Computed values

reaction Mo((CH3)3CN)2Cl2* + B* → Mo((CH3)3CN)2Cl* + BCl* on Mo(110) precovered with 24.0 B per nm², 1.75 nm² cell / rev-vdW-DF2 (remark: the barrier may be far too high, as the path may not begin at the reactant's lowest pose; the search may have missed a lower arrangement of the layer) / Mo–Cl distance in the transition state, breaking bond 2.70 Å / transition-state Cl–B distance for the bond being formed 2.27 Å / imaginary frequency of the transition state (magnitude, rigid slab) 163 cm^-1 / net charge on the adsorbate at the saddle point (Bader partitioning) 0.01 e / ZPVE correction to the forward barrier height -0.13 eV